First-principles data

YGa2Sb [P4/mmm], Al substituting for Sb, 1 in 8 / HSE / substitution energy: 0.23 eV
TaW3S4Se4 [Cm], As substituting for Se (site 4 of 4), 1 in 8 / SevenNet-0 (machine-learned potential) (remark: doubtful: it includes the strain energy of another functional's geometry) / substitution energy: 0.89 eV
Hf$_{5}$NbIn$_{2}$ [C2/m], Zn dopant on an In site (Zn$_{\mathrm{In}}$), 1 in every 8 substituted / r²SCAN+rVV10+SOC (remark: doubtful: it includes the strain energy of another functional's geometry) / substitution energy: 0.47 eV
Ti$_{5}$Si$_{3}$ [P6$_{3}$/mcm], Y dopant on a Ti site (Y$_{\mathrm{Ti}}$) (8-fold site), 1 in every 20 substituted / PET-OMAD-S (machine-learned potential) / substitution energy: 2.18 eV
Nb$_{5}$Sn [C2/m], Sb dopant on a Sn site (Sb$_{\mathrm{Sn}}$), 1 in every 4 substituted / GGA-PBEsol / substitution energy: -0.13 eV
Cs$_{5}$Hg$_{19}$ [I4/m], Al dopant on a Hg site (Al$_{\mathrm{Hg}}$) (4-fold site), 1 in every 19 substituted / PET-OMat-S (machine-learned potential) / substitution energy: 0.84 eV
Mg$_{4}$LaCu [P$\bar{6}$2m], Ag dopant on a Mg site (Ag$_{\mathrm{Mg}}$) (next to 2 Cu, 2 La and 8 Mg), 1 in every 24 substituted / HSE / substitution energy: -0.15 eV
Zr2TiS6 [P-3m1], P substituting for S (site 2 of 3), 1 in 24 / r²SCAN+D3(BJ)-ATM (remark: doubtful) / substitution energy: 2.92 eV
Zr$_{4}$RuN$_{2}$ [Cmcm], F dopant on a N site (F$_{\mathrm{N}}$), 1 in every 8 substituted / r²SCAN / substitution energy: -0.37 eV
Ge$_{5}$Si$_{7}$ [P2], Bi dopant on a Ge site (Bi$_{\mathrm{Ge}}$) (site 1 of 3), 1 in every 10 substituted / r²SCAN / substitution energy: 1.60 eV
SnPtGe [F$\bar{4}$3m], Bi dopant on a Ge site (Bi$_{\mathrm{Ge}}$), 1 in every 8 substituted / PET-OMAD-S (machine-learned potential) / substitution energy: 0.45 eV
MgZr$_{3}$N [Pmmm], As dopant on a N site (As$_{\mathrm{N}}$), 1 in every 6 substituted / HSE / substitution energy: 3.50 eV
Y2Zn4GaAl3 [P-4m2], Hg substituting for Ga, 1 in 4 / DFT-LDA (remark: doubtful: it includes the strain energy of another functional's geometry) / substitution energy: 0.29 eV
B2 RuAl [Pm-3m], Pb substituting for Ru, 1 in 16 / PET-OMat-S (machine-learned potential) / substitution energy: 2.45 eV
La$_{2}$AsSe [P4/mmm], P dopant on a Se site (P$_{\mathrm{Se}}$), 1 in every 8 substituted / PET-OMat-S (machine-learned potential) / substitution energy: 0.62 eV
L12 Ni$_{3}$Ge [Pm$\bar{3}$m], Cu dopant on a Ge site (Cu$_{\mathrm{Ge}}$), 1 in every 8 substituted / optB86b-vdW (remark: doubtful: it includes the strain energy of another functional's geometry) / substitution energy: 1.67 eV
Pb4SnSe2Te3 [C2/m], I substituting for Te (site 2 of 2), 1 in 9 / r²SCAN / substitution energy: 0.11 eV
Sn$_{2}$OF$_{5}$ [C2/m], Br dopant on an O site (Br$_{\mathrm{O}}$), 1 in every 4 substituted / r²SCAN+rVV10 / substitution energy: 4.76 eV
NbRh [P4/mmm], Ti dopant on a Nb site (Ti$_{\mathrm{Nb}}$), 1 in every 16 substituted / r²SCAN+SOC (remark: doubtful) / substitution energy: -0.54 eV
Ag$_{2}$FeSnS$_{4}$ [Fmm2], Al dopant on a Sn site (Al$_{\mathrm{Sn}}$), 1 in every 4 substituted / MACE-MPA-0+D3(BJ) (machine-learned potential) / substitution energy: -1.60 eV
Ga3Al3P5Sb [P3m1], Zn substituting for Al (site 1 of 3), 1 in 9 / GAM / substitution energy: -0.79 eV
Ta$_{2}$Si [I4/mcm], Ni dopant on a Ta site (Ni$_{\mathrm{Ta}}$), 1 in every 16 substituted / HSE / substitution energy: 1.48 eV
RhZnSb [F$\bar{4}$3m], Bi dopant on a Sb site (Bi$_{\mathrm{Sb}}$), 1 in every 8 substituted / r²SCAN+rVV10+SOC / substitution energy: 0.82 eV
Ir$_{2}$AuZn$_{4}$ [Cmmm], Ga dopant on a Zn site (Ga$_{\mathrm{Zn}}$) (11-fold site), 1 in every 16 substituted / HSE / substitution energy: -0.59 eV
Cu2InAlTe4 [I-4], Hg substituting for In, 1 in 5 / r²SCAN+D3(BJ)-ATM (remark: doubtful: it includes the strain energy of another functional's geometry) / substitution energy: 0.84 eV
Ag2CdGeS4 [Pmn21], V substituting for Ag, 1 in 8 / MACE-MPA-0 (machine-learned potential) / substitution energy: 0.01 eV
Pd$_{7}$Au [Fm$\bar{3}$m], Zn dopant on a Pd site (Zn$_{\mathrm{Pd}}$) (next to 2 Au and 10 Pd), 1 in every 28 substituted / DFT-LDA (remark: doubtful: it includes the strain energy of another functional's geometry) / substitution energy: -1.43 eV
ZrTe, Br dopant on a Te site (Br$_{\mathrm{Te}}$) in a sheet, 1 in every 18 substituted / SevenNet-l3i5 (machine-learned potential) / substitution energy: -0.20 eV
Mg2Ir5B2Ge [P4/mbm], Ga substituting for B, 1 in 8 / HSE (remark: doubtful: it includes the strain energy of another functional's geometry) / substitution energy: 2.32 eV
SrAl$_{4}$O$_{7}$ [C2/c], Cu dopant on an Al site (Cu$_{\mathrm{Al}}$) (site 2 of 2), 1 in every 16 substituted / HSE / substitution energy: 8.24 eV
SrInB$_{2}$O$_{6}$ [R$\bar{3}$], Cd dopant on an In site (Cd$_{\mathrm{In}}$), 1 in every 4 substituted / vdW-DF-C09 (remark: doubtful: it includes the strain energy of another functional's geometry) / substitution energy: 2.82 eV
Pb$_{4}$SnSTe$_{4}$ [Cm], Sb dopant on a Te site (Sb$_{\mathrm{Te}}$) (site 4 of 4), 1 in every 12 substituted / r²SCAN+rVV10 / substitution energy: 1.17 eV